HfO7Si2Sn (C2, no. 5)
functional: r²SCAN
Si-site Vzz: 1.82 ×10²¹ V/m²
asymmetry parameter η of the Si EFG tensor: 0.50

Ag4BiPd3 (I4/mmm, no. 139)
functional: r²SCAN
Pd 4d electron count per atom (filled states): 9.5
centre of gravity of the occupied Pd 4d states with respect to the Fermi energy: -2.25 eV
Ag 4d electron count per atom (filled states): 9.8
centre of gravity of the occupied Ag 4d states with respect to the Fermi energy: -4.61 eV
Bi 6s electron count per atom (filled states): 1.8
centre of gravity of the occupied Bi 6s states with respect to the Fermi energy: -11.11 eV